DFT results

* Ti₂NbMoO₈ [Pm]: PBE computed VBM–CBM gap 0.00 eV